First-principles data

Within DFT (r2SCAN), MgCu2O4 (space group Imma) (remark: doubtful) is found to have a density of states N(E) averaged over approximately E_F ± 0.4 eV of 0.461 states/eV per atom, a largest atomic spin magnetic moment of 0.682 μ_B and a degree of spin polarisation around E_F of -62.05 %.